DFT (PBEsol) gives the band of the antisymmetric N-H stretch of weakly hydrogen-bonded NH2 bonded to Si (one mode per cell) at the reacting site after the step N-MoCl4* + NH3 → N-MoCl3(NH2)* + HCl (earlier: MoCl5 binds at N-H and loses Cl as HCl; one surface proton had also moved) on β-Si<sub>3</sub>N<sub>4</sub>(0001) with 6.0 NH<sub>2</sub>/nm² and 6.0 NH/nm² (1.5 nm² cell) (remark: the product may have lower forms) a mean bond length ⟨r⟩ of the stretching bonds of 1.026 angstrom.

PBEsol on r2SCAN+rVV10 geometries gives Te-substituted anatase TiO<sub>2</sub> (4 Te on Ti sites per 8 formula units) (one quasi-random cell, stress-free, space group P1, the ideal anatase cell's axes a ≤ b) (remark: this method missed its lab check; the anatase cell is partly reconstructed; functionals give different forms of the anatase cell) an ε<sub>∞</sub> along a of 5.82, a clamped-ion permittivity along the b axis of 5.44 and a high-frequency dielectric constant along c of 5.80.

DFT (r2SCAN) predicts that a Ga atom (with a share of the trapped electrons; neighbours O at 1.87, 1.88 and 2.03 Å; nearest metal In at 2.68 Å; 3.89 Å from the defect) at interstitial H (charge -1; as a hydroxyl; nearest metals Ga at 2.4 Å, Ga at 2.5 Å, Ga at 2.5 Å, Ga at 2.8 Å and In at 2.9 Å) in amorphous In-Ga-O with In:Ga = 1:1 (remark: such values missed their lab check; a learned potential made the glass; it may ionize in a larger cell; metals trap two of the electrons, and in HSE06 such forms are almost never as stable as charge +1; includes a lasting rearrangement of the glass; the sign means little, as η is near 1) has a ⁷¹Ga quadrupole coupling constant (C_Q) of -23.5 MHz and an EFG tensor asymmetry of 0.94.

r2SCAN + harmonic transition-state theory predicts that B diffusing interstitially in Ru (P6<sub>3</sub>/mmc) (in the fastest direction, along [001], under 1 bar each of B2H6 and H2, as if the solution stayed dilute and no compound formed) (remark: this method missed its lab check on diffusivities; beyond the dilute limit, so only a formal value) has a log10 P (permeability in atoms/m/s, T = 400 °C) of 7.8 and a log10 P (permeability in atoms/m/s, T = 800 °C) of 15.4.

r2SCAN ΔSCF on r2SCAN+rVV10 geometries gives a C atom (bonded to 3 H and C) of intact adsorbed EtOH on bare, unpassivated (110) GaAs (coverage 0.74 per nm²) (remark: its lab check passed, but had no case like this) a C 1s core ionization energy (relative to the vacuum level of the surface with no adsorbate, calibrated using one experimental peak) of 290.44 eV.

DFT-LDA predicts that AlN with dual cation substitution by Zn (33.3%) and V (16.7%) in the layered-hexagonal (h-BN-type) phase, layers held planar (stress-free, one quasi-random Al24Zn16V8N48 cell) (remark: the same calculation in HSE06 missed its lab check) has a calculated band gap (counting any defect levels) of 0.26 eV.

rev-vdW-DF2//r2SCAN+rVV10 predicts that the reaction O-H* + Zr(NMe2)4 → O-Zr(NMe2)3* + HNMe2 (first ligand exchange) on hydroxylated m-ZrO<sub>2</sub>(001), OH_br density = 7.5 nm⁻² (br = bridging) (1.07 nm² cell) (remark: not checked against measurements; includes a rearrangement after desorption; other bonds change too) has a desorption energy of the gas-phase product of 0.09 eV.

r2SCAN+rVV10 gives O3 adsorbed on bare Si0.5Ge0.5(100), with buckled dimers (p(2×2)) (coverage 0.82 per nm², intact) (remark: one random arrangement of the alloy; at best metastable, as a reacted form is lower in r2SCAN+rVV10) a closest bonding distance of adsorbate O to surface Ge of 1.87 angstrom, a closest bonding distance of adsorbate O to surface Si of 1.69 angstrom and a largest Δr(O–O) upon adsorption of 0.268 angstrom.

ωB97M-V//ωB97X-D3(BJ) predicts that O⁻ formation from gas-phase GeO(OH)⁻ by neutral loss of Ge(OH) (remark: not checked against measurements) has a ΔE<sub>diss</sub>(0 K) of 5.53 eV.

r2SCAN-D4//ωB97X-D3(BJ) predicts that the gas-phase ion-pair formation e⁻ + SiCl2(NCMe) → SiCl(NCMe)⁺ + Cl⁻ + e⁻ (NCMe: acetonitrile) (remark: not checked against measurements) has an E<sub>th</sub> (thermochemical, 0 K) of 6.67 eV.

rev-vdW-DF2//r2SCAN+rVV10 predicts that an inhibitor layer of 1,2,4-triazole (bound by triazole + OH* → C2H2N3* + H2O) on methylated amorphous SiO<sub>2</sub> with 2.8 Si-CH<sub>3</sub>/nm² and 1.4 OH/nm² (model of SiOCH) (1.45 nm² cell) (remark: r2SCAN+rVV10 missed its lab check on layers' densities and losses; another form might fill its gaps; one patch of a glass that a learned potential made; the slab may have a lower form; this layer may not form) has a saturated surface coverage, with filling stopped when sites run out or the energy gain per further molecule is more than 0.6 eV below that of the first of 0.7 molecules per nm².

HSE06 on r2SCAN geometries predicts that an O atom (bonded to 2 In and 1 Zn; 2.79 Å from the defect) at interstitial H (charge -1; as H on metal; nearest metals Zn at 1.6 Å, Zn at 1.7 Å, In at 2.6 Å, In at 2.7 Å and In at 3.5 Å) in amorphous In-Ga-Zn oxide (In:Ga:Zn = 3:1:1) (remark: such values missed their lab check; a learned potential made the glass; usually not the lowest form at this charge; includes a lasting rearrangement of the glass) has a C_Q(¹⁷O) of 6.30 MHz.

DFT (r2SCAN) predicts that an O vacancy holding one H in amorphous InGaZnO4 (cooled at 270 K/ps) (charge +1, with H bonded to Zn at 1.70 Å, Zn at 1.93 Å, In at 2.04 Å, and 2.71 Å from the nearest O) (remark: a learned potential made the glass; this method's wavenumbers just missed their lab check) has a maximum harmonic vibrational wavenumber of H of 1389 cm-1 and a Bader charge on H of -0.47 e.

RPBE on rescaled r2SCAN geometries gives an isolated 1.51 nm thick (0001) slab of Os (P6<sub>3</sub>/mmc) (7 atomic layers) (remark: this method missed its lab check on elements' work functions) a work function Φ of 5.17 eV.

r2SCAN+rVV10 gives charge-compensated La/Ti co-doped polar orthorhombic HfO<sub>2</sub> (Pca2_1) with La on 12.5% and Ti on 6.25% of cation sites and vacancies on 3.12% of O sites (stress-free, one quasi-random Hf26La4Ti2O62 cell, lowest unconstrained path found for polarization reversal in 32 formula units) (remark: the polar phase is strongly distorted) a V<sub>TS</sub> per cation of 34.24 Å³ and a calculated band gap (at the transition state) of 3.35 eV.

PBE0-D3(BJ)//ωB97X-D3(BJ) gives the gas-phase ion-pair formation e⁻ + SnH3(iPr) → SnH2(iPr)⁺ + H⁻ + e⁻ (remark: not checked against measurements) an E<sub>th</sub> (thermochemical, 0 K) of 9.41 eV.

PBE0-D3(BJ)//ωB97X-D3(BJ) predicts that the gas-phase dissociative ionization e⁻ + Ga(SMe)3 → Ga(SMe)2 + SMe⁺ + 2 e⁻ (remark: not checked against measurements) has an E<sub>th</sub> (thermochemical, 0 K) of 12.39 eV.

r2SCAN+rVV10//rev-vdW-DF2 gives the reaction Zn(Me-amd)* → Zn* + Me-amd* on Ir(111) (Me-amd: N,N'-dimethylacetamidinate) (remark: the same calculation in rev-vdW-DF2 missed its lab check; no saddle was found on the path; the top lies below the separated reactants or products) an E<sub>max</sub>(proposed path) − E(adsorbed reactant) of -0.01 eV.

a mean-field microkinetic model on optB88-vdW//rev-vdW-DF2 (worse than guessing on published processes) gives Rh growth on Rh(111) by thermal ALD, half-cycle A: RhF<sub>6</sub>, half-cycle B: (CH<sub>3</sub>)<sub>3</sub>CNH<sub>2</sub> (doses: 10 Pa for 2 s then 100 Pa for 10 s, with 5 s purges) (remark: this model missed its lab check; saturation is unsure, as dense layers rebuild the surface; no growth of Rh, with solid RhF3 favoured; that may be false, as this functional puts deposition too far uphill) a net Rh loading per cycle at T = 100 °C of 0.00 atoms/nm², a net Rh loading per cycle at T = 200 °C of 0.00 atoms/nm², a net Rh loading per cycle at T = 300 °C of 0.00 atoms/nm² and a net Rh loading per cycle at T = 400 °C of 0.00 atoms/nm².

r2SCAN molecular dynamics predicts that one impact of a neutral 6.8 eV Xe atom on bare (111) face of Pt (incident at 45° from the normal, on a line that passes 1.71 Å from Pt at the top and 0.47 Å from Pt at the top, slab at 0 K, depths below the host's highest atom, negative above it) (remark: one trajectory, not a mean) has a kinetic energy of the substrate at t = 1.3 fs of 0.00 eV, a kinetic energy of the substrate at t = 24 fs of 0.00 eV, a kinetic energy of the substrate at t = 44.4 fs of 0.00 eV, a kinetic energy of the substrate at t = 64.9 fs of 0.00 eV, a kinetic energy of the substrate at t = 85.6 fs of 0.01 eV and a kinetic energy of the substrate at t = 107.8 fs of 0.18 eV.

DFT (r2SCAN) predicts that Al-terminated θ-CuAl2(110) with 8.0 C atoms per nm², deposited at random and annealed (mean of 2 samples, cut with its top layer 1.35 Å above the next (Al) layer, termination variant 1, 163 Å² surface cell) (remark: not checked against measurements) has a share of surface-reflected electrons that conserve k∥ of 0.30 and an electron interband reflection coefficient of 0.47.

binary-encounter-Bethe (BEB) theory on Hartree-Fock orbitals with an ωB97M-V threshold gives gaseous Mg(CF3)2 (name: bis(trifluoromethyl)magnesium) (remark: not checked against measurements) a maximum of the total ionization cross section σ<sub>ion</sub>(E) for electron collisions of 10.6 Å² and an energy of the electron-impact ionisation cross-section maximum of 114 eV.

optB88-vdW//r2SCAN+rVV10 gives the reaction MoCl5 → MoCl4* + Cl* at a full inhibitor layer of pentanenitrile (bound by BuCN → C5H8N* + ½ H2; 2.6 per nm²), less one molecule per cell, on bare Mo(110) slab (1.54 nm² cell) (remark: not checked against measurements) a TS energy relative to separated reactants of -5.29 eV, an activation energy from the adsorbed state of 0.17 eV and a final-state energy with products adsorbed, relative to reactants at infinite separation of -5.59 eV.

DFT (r2SCAN) predicts that a complex of Na on the Mg site and a Mg-site vacancy in MgO (magnesium oxide) (Fm-3m) (in the lowest form on its migration path) (remark: the pair may not be bound; a rival form or path lies close; not checked against measurements) has a lowest principal value of the defect elastic dipole, q = -3, Fermi energy at the valence-band maximum (expansion positive) of 12.7 eV, a second-largest principal value of the elastic dipole tensor P<sub>ij</sub> at q = -3 with the Fermi level at the valence band edge (positive sign for expansion) of 12.9 eV and a P<sub>max</sub>(q = -3, E<sub>F</sub> = E<sub>VBM</sub>), largest eigenvalue of the elastic dipole tensor (positive = expansion) of 14.9 eV.